Calculated properties

## Cd4HgS4Se [Cm], (010) surface, 4.2 Å film
HSE06 results
electron affinity (EA): 3.62 eV

## Rb2AgRhCl6, (10-10) film, about 12 Å thick (on the ordered crystal's own axes), with Cs for the outermost Rb
HSE06 results
electron affinity (EA): 2.76 eV